With r²SCAN, we obtain for Ge on Zr's site next to Ti on Zr's site in monoclinic ZrO2 (P21/c) (charge -2, atom: Ge with 3 O at 1.92 to 2.02 Å, part of the defect) a ground-state Bader charge of Ge of 1.45 e.
With DD-r2SCAN + one-dimensional multiphonon theory with HSE06 coupling, we obtain for the point defect Pd_Ga in ZB gallium(III) arsenide (total magnetic moment 2 μB for q = -1 and 1 μB for q = -2) (remark: the spin is unsure; from an extrapolated curve; such values missed their lab check badly, and real capture can be far faster) a direct NMP electron capture cross section, 300 K, charge state -1 of 6.2e-17 cm².
Calculations on the gas-phase reaction Mo(Me-amd)3 → Mo(Me-amd)2 + Me-amd (Me-amd: N,N'-dimethylacetamidinato) with a collision-limit estimate on ωB97M-V//PBE0-D3(BJ) (remark: not checked against measurements) yield a maximum possible log10 k∞ at 200 °C, k∞ in s⁻¹ of -18.1, a maximum possible log10 k∞ at 300 °C, k∞ in s⁻¹ of -11.3 and a maximum possible log10 k∞ at 400 °C, k∞ in s⁻¹ of -6.6.
With HISS, we obtain for an O vacancy with added H near the interface of amorphous Al2O3 on SnO(001) (2.7 Å into the SnO from interface 1) (remark: one site in one model; one charge is only metastable; the passivant doesn't stay bonded at the defect; includes a wider rearrangement of the stack; an unsure charge correction; its depth differs with its charge; the same calculation in HSE06 missed its lab check) a defect transition level (+3/+2) above EV of SnO of 1.22 eV, a defect transition level (+3/+1) above EV of SnO of 1.05 eV and a defect transition level (+1/-1) above EV of SnO of 1.71 eV.
Calculations on a Pt(111) substrate under thermal ALD cycles of MeCpPtMe3 followed by O3 (doses: 10 Pa for 2 s then 100 Pa for 10 s, with 5 s purges) with a mean-field microkinetic model on optB88-vdW//rev-vdW-DF2 (worse than guessing on published processes) (remark: this model missed its lab check; depends on steps whose barriers are unknown; the model has no sink for the precursor's carbon, so any that stays limits growth; saturation is unsure, as dense layers rebuild the surface; self-limited growth, with solid Pt3O4 favoured) yield a net areal density of Pt atoms added per cycle at 100 °C of 1.5 atoms/nm².
Calculations on interstitial I in RuAl (Pm-3m) (most stable site, I taken from HI with release of H2) with PBEsol on rescaled r2SCAN geometries (remark: not checked against measurements; the lowest interstitial has a host atom off its site, which may take a high barrier to reach; the small cell strains the interstitial, raising its energy) yield an energy of solution ΔE_sol (ZPE not included) of 7.85 eV and an energy of dissolution (r2SCAN ZPVE included) of 7.87 eV.
With rev-vdW-DF2, we obtain for the band of the O-H stretch of hydrogen-bonded OH bonded to Hf and Si (one mode per cell) at the reacting site before the step O-H* + O-Hf(OH)3* → (O)2Hf(OH)2* + H2O (earlier: HfCl4 binds at O-H and loses Cl as HCl, then H2O replaces the grafted group's Cl with OH, releasing HCl (three times)) on a-SiO2 (4.1 OH/nm²) (cell area 1.5 nm²) (remark: one small patch, and a learned potential made the glass) an average length of the stretching bonds of 0.990 Å.
With LAK on r2SCAN geometries, we obtain for an In atom (bonded to 4 O at 2.03 to 2.13 Å) in amorphous In-Ga-Zn oxide (In:Ga:Zn = 4:1:1) (defect-free, quenched sample 7) (remark: such values missed their lab check, which had only other elements; a learned potential made the glass) a C_Q (e²qQ/h) of ¹¹⁵In of -239 MHz.
Calculations on a top Sn atom (originally bonded to 6 F) carrying 2 I (the surface has 2 F fewer) on SnF4(001) surface (1.65 nm² surface cell) with r2SCAN+rVV10 (remark: a state may be metastable) yield a Bader charge q of the tin atom of 2.27 e, a Q_Bader(ligands, total) of -0.41 e, a displacement of the Sn atom away from the surface of 0.58 Å, a shortest surface bond of the Sn atom of 2.05 Å and a number of bonds still linking the Sn atom to the surface of 3.
Calculations on a Ga atom (bonded to 4 O at 1.83 to 1.89 Å) in amorphous oxide with a metal composition of In:Ga:Zn = 1:4:1 (quenched, defect-free, sample ID 7) with r2SCAN with semicore states (remark: such values missed their lab check; a learned potential made the glass) yield a NQCC C_Q for Ga-71 of 8.0 MHz.
With PBEsol, we obtain for diffusion of the pair of substitutional Al and a vacancy on Ta sites along the Σ7 (21-30) twin boundary in WC-type TaN (remark: not checked against measurements; not relaxed in its magnetic state) an E_segr vs the same defect in bulk TaN (<0 = bound) of -1.00 eV.
With HSE06, we obtain for C_N-Be_B in hexagonal boron nitride (at the measured lattice, charge 0, spin 1, about C2v symmetry, nucleus: B with 3 N at 1.41 to 1.47 Å, 3.05 Å from the atom with the most spin, mean of 2 alike) (remark: the ground state is unsure; in a test radical the isotropic part was over 25% off the all-electron value) a boron-11 hyperfine tensor eigenvalue closest to zero of -0.60 MHz, an intermediate-magnitude principal value of A(¹¹B) of -2.20 MHz, a boron-11 HFC principal value (largest in magnitude) of -2.27 MHz and a part of the ¹¹B hyperfine constant a_iso due to core-electron spin polarization of -0.27 MHz.
With RPBE//rev-vdW-DF2, we obtain for the reaction Al(CH3)* → Al* + CH3* on Al/Cu-terminated η2-CuAl(001) (axes b < c < a) an activation energy from the adsorbed reactant of 0.63 eV.
With ωB97M-V/SMD//B3LYP-D4, we obtain for the silicon nitride cluster model Si(NHSiH3)F2-NHSiH3 in the second intermediate state of its Si–N bond-breaking reaction with aqueous H2PO4⁻ (3 further explicit waters, etchant at 1 mol/L, associative path; at this point: adduct) a Si-N Wiberg bond order (bond to the leaving group) of 0.43, a central Si atomic charge (IAO) of 1.90 e, an IAO partial charge of the leaving nitrogen atom of -0.95 e and a Wiberg bond index of the newly formed Si–O bond of 0.65.
With HSE06, we obtain for the point defect Mg_In in cubic indium sesquioxide (In site with O coordination number 6 and average bond distance 2.19 Å, supercell moment 1 μB for charge 0, 0 μB for charge -1, metastable atomic arrangement for charge -1) (remark: the same atoms are lower as another defect) a trap level Et − Ev (-1/0) of 0.80 eV and a trap depth Ec − Et (-1/0) of 1.80 eV.
Calculations on interstitial Rh in Ti5Si3 (P63/mcm) with r²SCAN yield a Rh magnetic moment of 0 Bohr magnetons, a relaxation volume of 16.2 Å3, a shortest Rh-Ti interatomic distance of 2.24 Å and a shortest Rh-Si interatomic distance of 2.90 Å.